Simulation summary

Formula, Symmetry, Theory, Result
intermetallic BaNi5, #191, r²SCAN, resistivity times mean free path along worst axis 14.3 ×10⁻¹⁶ Ω m²; spin polarisation of current 7 %
La2Ir4GeAs3, #115, r²SCAN, resistivity times mean free path along worst axis 28.2 ×10⁻¹⁶ Ω m²
Sc8P3NS4, #166, r²SCAN, resistivity times mean free path along worst axis 23.6 ×10⁻¹⁶ Ω m²
intermetallic Mn3NiPd12, #123, r²SCAN, resistivity times mean free path along worst axis 11.3 ×10⁻¹⁶ Ω m²; spin polarisation of current 50 %
intermetallic Y5Rh2Ir, #55, r²SCAN, resistivity times mean free path along worst axis 32.0 ×10⁻¹⁶ Ω m²
intermetallic Fe2ZnAl3, #123, r²SCAN, resistivity times mean free path along worst axis 63.3 ×10⁻¹⁶ Ω m²
LaIrCN, #129, r²SCAN, resistivity times mean free path along worst axis 18.9 ×10⁻¹⁶ Ω m²
intermetallic Sc3HfIr4, #139, r²SCAN, resistivity times mean free path along worst axis 44.5 ×10⁻¹⁶ Ω m²
protactinium arsenide (PaAs2), #129, r²SCAN, resistivity times mean free path along worst axis 77.8 ×10⁻¹⁶ Ω m²
Ag5Ga2Al4, C2/m, r²SCAN, resistivity times mean free path along worst axis 19.2 ×10⁻¹⁶ Ω m²
VCoPt3, C2/c, r²SCAN, resistivity times mean free path along worst axis 32.9 ×10⁻¹⁶ Ω m²
intermetallic TaZnGa2, #119, r²SCAN, resistivity times mean free path along worst axis 16.0 ×10⁻¹⁶ Ω m²
Co2CuAl3, P4/mmm, r²SCAN, resistivity times mean free path along worst axis 18.4 ×10⁻¹⁶ Ω m²
intermetallic CrRu6Ga5, #71, r²SCAN, resistivity times mean free path along worst axis 13.9 ×10⁻¹⁶ Ω m²; spin polarisation of current -12 %
zinc phosphide (Zn6P5), #167, r²SCAN, resistivity times mean free path along worst axis 32.8 ×10⁻¹⁶ Ω m²
palladium bismuth antimonide (Pd3Bi2Sb), #63, r²SCAN, resistivity times mean free path along worst axis 13.9 ×10⁻¹⁶ Ω m²
intermetallic Y4Pt3, #148, r²SCAN, resistivity times mean free path along worst axis 34.2 ×10⁻¹⁶ Ω m²
hafnium zirconium silver nitride (Hf2ZrAgN), #123, r²SCAN, resistivity times mean free path along worst axis 15.8 ×10⁻¹⁶ Ω m²
intermetallic Cs2Au2Cd3, #12, r²SCAN, resistivity times mean free path along worst axis 86.3 ×10⁻¹⁶ Ω m²
lanthanum rhodium germanide (La5Rh2Ge5), #12, r²SCAN, resistivity times mean free path along worst axis 56.2 ×10⁻¹⁶ Ω m²
intermetallic YRh3In2, #164, r²SCAN, resistivity times mean free path along worst axis 52.7 ×10⁻¹⁶ Ω m²
nickel platinum germanide (Ni6Pt2Ge), #12, r²SCAN, resistivity times mean free path along worst axis 14.2 ×10⁻¹⁶ Ω m²; spin polarisation of current 44 %
Ti4WPd3, P4/mmm, r²SCAN, resistivity times mean free path along worst axis 23.0 ×10⁻¹⁶ Ω m²
lanthanum yttrium carbide (La4YC10), #69, r²SCAN, resistivity times mean free path along worst axis 18.9 ×10⁻¹⁶ Ω m²
intermetallic VNi12Zn3, #123, r²SCAN, resistivity times mean free path along worst axis 25.7 ×10⁻¹⁶ Ω m²; spin polarisation of current 18 %
intermetallic MnPtAu6, #12, r²SCAN, resistivity times mean free path along worst axis 12.9 ×10⁻¹⁶ Ω m²; spin polarisation of current 29 %
manganese nickel rhodium nitride (MnNi2RhN), #123, r²SCAN, resistivity times mean free path along worst axis 17.7 ×10⁻¹⁶ Ω m²; spin polarisation of current 20 %
ScHfRuZn, P4mm, r²SCAN, resistivity times mean free path along worst axis 18.1 ×10⁻¹⁶ Ω m²
magnesium tantalum aluminum boride (Mg2TaAlB8), #191, r²SCAN, resistivity times mean free path along worst axis 42.9 ×10⁻¹⁶ Ω m²
barium strontium indium oxide (BaSr2InO), #123, r²SCAN+rVV10, resistivity times mean free path along worst axis 50.6 ×10⁻¹⁶ Ω m²
intermetallic CaLa4Sn15, #123, r²SCAN, resistivity times mean free path along worst axis 12.6 ×10⁻¹⁶ Ω m²
sodium chromium selenide (Na2CrSe3), #12, r²SCAN, resistivity times mean free path along worst axis 139 ×10⁻¹⁶ Ω m²; spin polarisation of current 30 %